Simulation summary

crystal	space group	system	theory	remark	result	experiment
amorphous Si2N2O with 1.7 NH2, 3.4 OH and 3.4 NH per nm²	-	reaction O-H* + MoF6 → O-MoF5* + HF, 1.18 nm² cell, gas at 10 Pa	transition-state theory on rev-vdW-DF2//r2SCAN+rVV10	this method missed its lab check on sticking probabilities; includes a surface proton's move; its edge-sharing tetrahedra may be unusually reactive; one patch of a glass that a learned potential made; the slab has a lower form	log10 of the net rate per site in s⁻¹, ignoring competing reactions (150 °C) 1.5; log10 of the net rate per site in s⁻¹, ignoring competing reactions (250 °C) 0.9; log10 of the net rate per site in s⁻¹, ignoring competing reactions (350 °C) 0.6; log10 of the net rate per site in s⁻¹, ignoring competing reactions (450 °C) 0.3	-
an adatom of In on free-standing monolayer h-BN	-	-	r2SCAN+rVV10	not checked against measurements	binding energy of the free neutral atom to the sheet (positive if bound) 0.32 eV	-
Mo(110) + 0.9 F nm⁻² (terrace)	-	etch step *MoOF2 + *F → MoOF3(g) (the Mo is an adatom, and takes F from the terrace), 1.12 nm² slab cell	RPBE//r2SCAN+rVV10	not checked against measurements; a structure isn't fully relaxed	reverse barrier (from the adsorbed products) 0.14 eV	-
diamond cubic Si	Fd-3m	interstitial Ti	r2SCAN with HSE06 band edges	a lower state may be missing; less sure for a partly filled d or f shell; a charge may not be stable	transition level above valence band (+2/+1) 0.16 eV; transition level below conduction band (+2/+1) 0.98 eV	Si (Fd-3m): defect level above the valence band 0.26 eV (for Ti, double donor (+/++), interstitial), defect level above the valence band 0.26 eV (for Ti, double donor (+/++), tetrahedral interstitial Ti)
low quartz (SiO2)	-	F-on-O substitution next to a F-on-O substitution, energetically preferred configuration in each charge state	HSE06	not checked against measurements	lowest principal value of the elastic dipole (positive if it expands the crystal) (charge 0) -4.0 eV; middle principal value of the elastic dipole (positive if it expands the crystal) (charge 0) 1.5 eV; highest principal value of the elastic dipole (positive if it expands the crystal) (charge 0) 8.4 eV	-
hydroxylated monoclinic HfO2(-111), with 2.3 terminal OH and 2.3 bridging OH per nm²	-	reaction O-H* + HfCp(NMe2)3 → O-Hf(NMe2)3* + CpH (first ligand exchange), 1.31 nm² cell	rev-vdW-DF2//r2SCAN+rVV10	r2SCAN+rVV10 missed its lab check on barriers; a higher saddle may lie on the way; a lower path may exist	activation barrier (from the adsorbed state) 0.61 eV; transition-state energy (relative to the separated reactants) -0.19 eV; reverse barrier (from the adsorbed products) 2.44 eV; overall barrier (largest rise from any state to a later one, desorption included) 0.61 eV	-
gaseous InCl2(OSiMe3)	-	name: dichloro(trimethylsiloxo)indium	binary-encounter-Bethe (BEB) theory on Hartree-Fock orbitals with an ωB97M-V threshold	not checked against measurements	total electron-impact ionization cross section at 100 eV 21.7 Å²; total electron-impact ionization cross section at 200 eV 17.4 Å²; total electron-impact ionization cross section at 500 eV 10.4 Å²; total electron-impact ionization cross section at 1000 eV 6.32 Å²	-
isolated neutral Ar–Co atom pair	-	lowest electronic state found, interaction energy divided by the bare nuclear Coulomb repulsion	scalar-relativistic r2SCAN	not checked against measurements; r2SCAN's free Co atom has a configuration that isn't the lowest in CCSD(T)	screening function (1.4 Å apart) 0.00230; screening function (1.5 Å apart) 0.00157; screening function (1.6 Å apart) 0.00108; screening function (1.8 Å apart) 0.000526; screening function (2 Å apart) 0.000237; screening function (2.2 Å apart) 0.000102	-
amorphous In-Ga-Zn oxide (In:Ga:Zn = 4:1:1)	-	In atom (bonded to 5 O; 2.62 Å from the defect) at interstitial H (charge -1; as H on metal; nearest metals In at 1.8 Å, Zn at 2.1 Å, In at 2.6 Å, Zn at 2.8 Å and In at 3.0 Å)	LAK on r2SCAN geometries	such values missed their lab check, which had only other elements; a learned potential made the glass; usually not the lowest form at this charge	quadrupole coupling C_Q of ¹¹⁵In 153 MHz	-
InGaZnO4 (amorphous)	-	Zn atom (bonded to 5 O; to 4 O without the defect; 3.70 Å from the defect) at interstitial H (charge -1; as H on metal; nearest metals In at 1.9 Å, Zn at 2.1 Å, Ga at 2.1 Å, Zn at 2.3 Å and In at 3.1 Å)	LAK on r2SCAN geometries	such values missed their lab check; a learned potential made the glass; usually not the lowest form at this charge	quadrupole coupling C_Q of ⁶⁷Zn -23.5 MHz	-
CCHCHCHC(ads) → CCHCCHC(ads) + H(ads) on the Ni(111) surface	-	-	harmonic transition-state theory on RPBE//rev-vdW-DF2	-	log10 of the forward rate constant in s⁻¹ (200 °C) -3.4; log10 of the forward rate constant in s⁻¹ (300 °C) -0.6; log10 of the forward rate constant in s⁻¹ (400 °C) 1.4; log10 of the backward rate constant in s⁻¹ (300 °C, per site at unit coverages) 8.3	-
polar orthorhombic HfO2 (space group 29) with cation-site Al at 6.25% and compensating O vacancies on 1.56% of the O sublattice	-	in-plane cell vectors of the polar phase's (001) plane scaled by -2% biaxial strain, own orientation of lowest energy, one special quasi-random Hf30Al2O63 cell	LDA	not checked against measurements	shortest edge of the pseudocubic cell 4.859 Å; middle edge of the pseudocubic cell 5.063 Å; longest edge of the pseudocubic cell 5.183 Å	-
4H-SiC	P63mc	Co on Si's site, 4H polytype, charge -2, spin 3/2, on the hexagonal site of Si, about C3v symmetry, nucleus: C with 4 Si at 1.87 to 1.91 Å, 4.78 Å from the atom with the most spin, mean of 3 alike	PBEsol on HSE06 geometries	-	isotropic ¹³C hyperfine coupling a 2.23 MHz; axial ¹³C hyperfine coupling b (A∥ = a + 2b) 0.34 MHz; net spin on the atom (in its Voronoi cell) 0.007 electrons	-
WSi2	I4/mmm	dissolved Li, rich limits set by the pure elements or spontaneous vacancies, ignoring other compounds	PBEsol on r2SCAN geometries	the same calculation in r2SCAN missed its lab check; may not be converged with the cell's size; this route is in doubt	equilibrium activation energy of diffusion by Si vacancies, from its most stable site (W-rich) 2.50 eV; equilibrium activation energy of diffusion by Si vacancies, from its most stable site (Si-rich) 3.27 eV	-
amorphous Si3N4 with 4.3 NH2 and 4.3 NH per nm²	-	reaction N-H* + RuO4 → N-RuO3(OH)*, 1.16 nm² cell	r2SCAN+rVV10	not checked against measurements; its edge-sharing tetrahedra may be unusually reactive; one patch of a glass that a learned potential made; the slab has a lower form	reaction energy (from the separated reactants to the adsorbed products) -0.33 eV	-
polar orthorhombic ZrO2 (space group 29) with cation-site B at 12.5% and compensating O vacancies on 3.12% of the O sublattice	-	zero external stress, one Zr28B4O62 SQS supercell, one domain, index 1 for the long axis and 3 for the polar axis, pointing along P relative to fluorite	LDA	not checked against measurements; the polar phase is strongly distorted	elastic constant C44 58 GPa; elastic constant C55 61 GPa; elastic constant C66 67 GPa	-